Simulation summary

[TASK] AgAl6 [I4/mmm, tetragonal]: DOS near E_F (about ±0.2 eV) = 0.288 states/eV per atom
[PBEsol] (100)-oriented paramontroseite vanadium dioxide surface [Pnma, orthorhombic], 4.6 Å film: DOS near E_F (about ±0.2 eV) = 0.399 states/eV per atom, spin polarization ratio near the Fermi energy = 97.83 %, maximum atom-resolved spin moment = 0.830 μ_B
[HSE06] (10-10)-oriented Hf2ZnC surface [P63/mmc, hexagonal], 8.4 Å film: DOS near E_F (about ±0.2 eV) = 0.515 states/eV per atom
[WC] Ag8Cu, (100) film, about 9 Å thick ({731} on the underlying cubic axes), with Au for the outermost Ag (remark: doubtful): DOS near E_F (about ±0.2 eV) = 0.261 states/eV per atom